compound  case  method  remark  participation of the named motion in the band [%]
amorphous SiO2 with 4.1 OH per nm²  band of the antisymmetric Mo-Cl stretch of Cl bonded to Mo (one mode per cell) at the reacting site after the step O-H* + (O)2MoCl3* → (O)3MoCl2* + HCl (earlier: MoCl5 binds at O-H and loses Cl as HCl, then the grafted group loses Cl as HCl to another O-H), 1.5 nm² cell  r²SCAN+rVV10  one small patch, and a learned potential made the glass; the product may have lower forms; less sure, as it couples to atoms that were held  79